DFT results

## L12 ScRh3, (110) facet
r²SCAN results
work function: 4.21 eV

## monoclinic LaMoO4 (space group P21/c, #14)
HSE06 results
net magnetization: 0.00 μB/atom

## tetragonal MgInGaTe4 (space group I-4, #82)
r²SCAN results
crystal density: 4.99 g/cm³
ΔE vs. competing phases: 0 meV per atom
cohesion energy: 2.91 eV/atom

## Y4Te2Se (space group R-3m)
r²SCAN results
shear modulus G: 31 GPa
E-modulus: 79 GPa